First-principles data

At the optB88-vdW//r²SCAN+rVV10 level, the reaction Hf(NMe2)4 → C8H23HfN4* + H* (by C-H scission; Hf(NMe2)4 = tetrakis(dimethylamido)hafnium) at a full inhibitor layer of octylphosphonic acid (bound by OctPO3H2 → PC8H18O3* + ½ H2; 5.7 per nm²), less one molecule per cell, on clean (0001) surface of ruthenium (1.57 nm² cell) (remark: not checked against measurements; from a constrained structure, not a true saddle; the reference layer relaxed to a lower form) shows a transition-state energy (relative to the separated reactants) of 5.89 eV, an activation barrier (from the adsorbed state) of 6.91 eV and a shift of the transition-state energy by the inhibitor (inhibited less uninhibited surface, each at its best site) of 8.62 eV.
At the transition-state theory on rev-vdW-DF2//r²SCAN+rVV10 level, the reaction C2H5S* + H2 → EtSH + H* at a full inhibitor layer of ethanethiol (bound by EtSH → C2H5S* + ½ H2; 5.0 per nm²) on bare TiN(100) (1.78 nm² cell, gas at 10 Pa) (remark: r2SCAN+rVV10 missed its lab check on layers' densities and losses; from a constrained structure, not a true saddle; with estimated vibrations) shows a Arrhenius activation energy of the reaction from the adsorbed state (250 °C) of 0.88 eV, a log10 of the rate constant of the reaction from the adsorbed state in s⁻¹ (250 °C) of 5.5 and a log10 of the reaction probability per collision (250 °C) of -13.2.
At the transition-state theory on r²SCAN+rVV10 level, H2 adsorbed on O-Mo(NtBu)2(NMe2)* on amorphous HfO₂ (6.7 OH nm⁻²) formed from (tBuN)2(NMe2)2Mo and O-H* by HNMe2 elimination (2.39 nm² cell) (remark: not checked against measurements; one patch of a glass that a learned potential made; the reference surface relaxed to a lower form) shows a log10 of the prefactor of molecular desorption in s⁻¹ (250 °C) of 12.7, a log10 of the rate constant of molecular desorption in s⁻¹ (150 °C) of 12.9, a log10 of the rate constant of molecular desorption in s⁻¹ (250 °C) of 12.8, a log10 of the rate constant of molecular desorption in s⁻¹ (350 °C) of 12.8 and a log10 of the rate constant of molecular desorption in s⁻¹ (450 °C) of 12.8.
According to transition-state theory on r²SCAN+rVV10, the reaction Co(CO)3(NO) → Co(CO)2(NO)* + CO at a full inhibitor layer of (dimethylamino)trimethylsilane (bound by SiMe3(NMe2) + H* → SiC3H9* + C2H7N; 0.7 per nm²) on SiOCH model surface of methylated a-SiO₂ (2.8 Si-CH₃/nm², 1.4 OH/nm²) (1.45 nm² cell, gas at 10 Pa) (remark: not checked against measurements; from a constrained structure, not a true saddle; one patch of a glass that a learned potential made; the slab may have a lower form; with estimated vibrations) has a Arrhenius activation energy of the reaction from the adsorbed state (250 °C) of 1.57 eV, a log10 of the prefactor of the reaction from the adsorbed state in s⁻¹ (250 °C) of 13.3, a log10 of the rate constant of the reaction from the adsorbed state in s⁻¹ (250 °C) of -1.9, a log10 of the reverse rate constant in s⁻¹ (250 °C) of 11.1 and a log10 of the reaction probability per collision (250 °C) of -14.4.